First-principles data

compound  case  method  remark  shortest Br–Cu_surf bond distance [Å]  d_max(Br–Cu) to the surface [Å]  z − z(top heavy atom of the adsorbate-free surface) [Å]
bare Cu(111) surface  Br atom (bonded to 3 Cu of the surface) of reacted BBr3 (split into BBr2 (on Cu) and Br (on Cu)), coverage = 1.14/nm2  r²SCAN+rVV10  other products may be lower  2.49  2.54  2.1